{"compound": "dried amorphous SiO2, with strained, exposed Si and 1.4 free OH per nm²", "system": "C atom (bonded to 3 H and N; C-N 1.50 Å) of intact adsorbed Hf(NEtMe)4, coverage 0.69 per nm²", "method": "PBEsol ΔSCF on r2SCAN+rVV10 geometries", "remark": "not checked against measurements; one small patch, and a learned potential made the glass; the surface is metastable, as it has a lower form; at best metastable, as a reacted form is lower", "carbon 1s core-level shift (CLS) from the C site with 3 H and one N as nearest neighbours in an isolated Hf(NEtMe)4 molecule [eV]": 0.64}
{"compound": "bare amorphous HfO2", "system": "etch step *HfBr2 + HBr(g) → *HfBr2-Br + H (on 1 O) (HBr splitting its H-Br bond; once the site has reacted with 2 HBr), 1.19 nm² cell", "method": "rev-vdW-DF2//r2SCAN+rVV10", "remark": "not checked against measurements; a barrierless path may exist; a higher saddle may lie on the way; one patch of a glass that a learned potential made; other bonds change too; the product isn't quite the equation's", "Ea,rev [eV]": 1.33}